compound  theory  remark  reaction energy for separately adsorbed reactants and products [eV]
CH2NH* dissociation into CH2* and NH* on Ru(0001)  r2SCAN+rVV10//rev-vdW-DF2  not checked against measurements  -1.04
reaction MoCpN* → Mo(Cp)* + N* on Mo(110)  r2SCAN+rVV10//rev-vdW-DF2  this method puts whole depositions too far uphill  0.37